{"compound": "Sr2Sc2B4O11", "space_group": "P-1", "method": "DFT (PBE)", "ΔHf [eV per atom]": -2.9}
{"compound": "SiH2S3", "space_group": "Cmc2_1", "method": "r2SCANh", "magnetization M [Bohr magnetons per atom]": 0.0}
{"compound": "ZrNbRu2", "space_group": "Fm-3m", "method": "DFT (r2SCAN)", "maximum local magnetic moment [μ_B]": 0.18, "Js [T]": 0.05, "absolute DOS spin polarization at EF [%]": 41, "energy of the lowest non-ferromagnetic order relative to the ferromagnetic state [meV per magnetic atom]": 3.7}
{"compound": "Eu8Cl15F", "space_group": "Pm", "method": "r2SCAN+rVV10", "mean atomic volume [Å³ per atom]": 24}